DFT results

According to r²SCAN+rVV10, NaTl2LaS3 [P2_1/m] has a bulk modulus B of 25 GPa.
At the r²SCAN level, La4PtCTe2 [R-3m] shows a bulk modulus B of 68 GPa.
According to LDA, MnB4 [P2_1/c] has a net magnetic moment μ of 0.00 μB/atom.
At the r²SCAN level, Rb3KBa4Ti4Nb4O24 [Cm] shows a bulk modulus B of 104 GPa.
According to r²SCAN, MgTiWO6 [R3] has a hydrostatic charge constant (dh) of 10.7 pC/N, a lowest principal piezoelectric d coefficient (E ∥ polar axis) of 0.6 pC/N, a maximum shear-mode piezoelectric charge coefficient of 126.2 pC/N and a maximum thickness-shear electromechanical coupling coefficient k² of 57.2 %.
According to a learned potential, on a structure that the potential relaxed and DFT didn't, TbMgB4 [Cmmm] has a V_MLIP (MLIP-relaxed geometry, not DFT-relaxed) of 10.75 Å3/atom, a MLIP formation energy (MLIP-relaxed structure, no DFT relaxation) of -0.433 eV per atom and an energy relative to competing phases from a machine-learning potential, on a geometry optimized with the potential but not with DFT of 84 meV atom⁻¹.
According to r²SCAN, CaMgAl4C4 [P-3m1] has an atomic volume of 12.2 Å3/atom.
At the r²SCAN+U, with HSE06's ε∞ level, Ba3NiO4 [R-3] shows a highest zone-centre phonon wavenumber with the longitudinal-optical (LO) correction of 619 1/cm and a spectral width with ε′ < 0 between 30 and 330 cm⁻¹ of 111 1/cm.